First-principles data

Formula & System & Method & Remark & Result \\
\hline
hydroxylated, reconstructed SrO-terminated (001) surface of tetragonal SrTiO3, with OH bridging two Sr and lattice OH, after adsorbing 5.0 HF per nm² & 1.21 nm² surface cell & r²SCAN+rVV10 & a rebuilt layer, which a real surface needn't reach & mean QTAIM (Bader) atomic charge in the starting surface, surface Sr subsequently bonded to 1 added F 1.63 e; post-modification mean Bader charge of surface Sr bound to 1 added F 1.66 e; mean d(Sr–O) of intact back bonds, pre-modification, surface Sr receiving 1 added F 2.601 angstrom; mean d(Sr–O) of intact back bonds, post-modification, surface Sr with 1 added F 2.666 angstrom \\
bare hexagonal La2O3(0001) after exchange of 3.3 O/nm², each for 2 F & 1.20 nm² surface cell & r²SCAN+rVV10 & a rebuilt layer, which a real surface needn't reach & mean QTAIM (Bader) atomic charge in the starting surface, surface La subsequently bonded to 3 added F 2.09 e; post-modification mean Bader charge of surface La bound to 3 added F 2.17 e; mean d(La–O) of intact back bonds, pre-modification, surface La receiving 3 added F 2.604 angstrom; mean d(La–O) of intact back bonds, post-modification, surface La with 3 added F 2.364 angstrom \\
hydroxylated (111) surface of MgO bearing 13.1 bridging OH groups per nm², following uptake of 6.6 HCl molecules per nm² & 0.92 nm² surface cell & r²SCAN+rVV10 & a rebuilt layer, which a real surface needn't reach & mean QTAIM (Bader) atomic charge in the starting surface, surface O subsequently bonded to 1 added H -1.58 e; post-modification mean Bader charge of surface O bound to 1 added H -1.43 e; mean d(O–Mg) of intact back bonds, pre-modification, surface O receiving 1 added H 2.076 angstrom; mean d(O–Mg) of intact back bonds, post-modification, surface O with 1 added H 2.176 angstrom \\
N adsorbed on clean Nb(110), coverage 3.3 nm⁻² & 0.92 nm² surface cell & r²SCAN+rVV10 & - & mean QTAIM (Bader) atomic charge in the starting surface, surface Nb subsequently bonded to 1 added N 0.00 e; post-modification mean Bader charge of surface Nb bound to 1 added N 0.32 e; mean Nb–Nb back-bond length before modification, for back bonds that stay intact, surface Nb bonded to 1 of the added N 2.832 angstrom; final mean length of surviving Nb–Nb back bonds at surface Nb coordinated by 1 added N 2.881 angstrom \\